Task: estimate the spin-polarised G0W0 from HSE06 result for ZnFeO2 (space group Fdd2) (start: HSE06).
Answer: separation between the conduction band edge and the lowest unoccupied d level in G₀W₀ starting from HSE06 2.97 eV

Q: What does spin-polarised G0W0 from HSE06 give for NiAs-type manganese(II) oxide (space group P63/mmc, #194) (start: HSE06)?
A: The separation between the conduction band edge and the lowest unoccupied d level in G₀W₀ starting from HSE06 is 1.61 eV.

Task: estimate the spin-polarised G0W0 from HSE06 result for Sc2MoN3 (space group C222) (start: HSE06).
Answer: separation between the conduction band edge and the lowest unoccupied d level in G₀W₀ starting from HSE06 0.00 eV

Q: What does spin-polarised G0W0 from HSE06 give for NaFeCr4S8 (sodium iron chromium sulfide) (space group F-43m, #216) (start: HSE06)?
A: The separation between the conduction band edge and the lowest unoccupied d level in G₀W₀ starting from HSE06 is 0.00 eV.

Task: estimate the spin-polarised G0W0 from HSE06 result for LaCu2O4 (space group C2/c).
Answer: separation between the conduction band edge and the lowest unoccupied d level in G₀W₀ starting from HSE06 0.00 eV

Q: What does spin-polarised G0W0 from HSE06 give for LiCuO2 (lithium copper oxide) (space group Fd-3m, #227) (start: HSE06)?
A: The separation between the conduction band edge and the lowest unoccupied d level in G₀W₀ starting from HSE06 is 0.00 eV.

Q: What does spin-polarised G0W0 from HSE06 give for Y2CuO4 (space group Cmce)?
A: The separation between the conduction band edge and the lowest unoccupied d level in G₀W₀ starting from HSE06 is 0.00 eV.

Q: What does spin-polarised G0W0 from HSE06 give for Ti3VO8 (titanium vanadium oxide) (space group C222, #21)?
A: The separation between the conduction band edge and the lowest unoccupied d level in G₀W₀ starting from HSE06 is 0.00 eV.

Task: estimate the spin-polarised G0W0 from HSE06 result for nickel niobate (NiNb2O6) (space group P42/mnm, #136).
Answer: separation between the conduction band edge and the lowest unoccupied d level in G₀W₀ starting from HSE06 0.00 eV

Q: What does spin-polarised G0W0 from HSE06 give for dicalcium cuprate (Ca2CuO3) (space group Immm, #71)?
A: The separation between the conduction band edge and the lowest unoccupied d level in G₀W₀ starting from HSE06 is 0.30 eV.

Task: estimate the spin-polarised G0W0 from HSE06 result for CdNi3XeO8 (space group R-3m, #166) (start: HSE06).
Answer: separation between the conduction band edge and the lowest unoccupied d level in G₀W₀ starting from HSE06 2.24 eV

Task: estimate the spin-polarised G0W0 from HSE06 result for CuHgO2 (copper mercury oxide) (space group C2/m, #12) (start: HSE06).
Answer: separation between the conduction band edge and the lowest unoccupied d level in G₀W₀ starting from HSE06 0.55 eV

Task: estimate the spin-polarised G0W0 from HSE06 result for Cu2In2O5 (copper indium oxide) (space group P21212, #18) (start: HSE06).
Answer: separation between the conduction band edge and the lowest unoccupied d level in G₀W₀ starting from HSE06 1.36 eV

Task: estimate the spin-polarised G0W0 from HSE06 result for CsTiO2 (space group I-42d) (start: HSE06).
Answer: separation between the conduction band edge and the lowest unoccupied d level in G₀W₀ starting from HSE06 0.00 eV

Q: What does spin-polarised G0W0 from HSE06 give for HgNi3O4 (space group P-3m1) (start: HSE06)?
A: The separation between the conduction band edge and the lowest unoccupied d level in G₀W₀ starting from HSE06 is 3.66 eV.

Task: estimate the spin-polarised G0W0 from HSE06 result for vanadium ferrite (Fe2VO4) (space group Imma, #74) (start: HSE06).
Answer: separation between the conduction band edge and the lowest unoccupied d level in G₀W₀ starting from HSE06 0.00 eV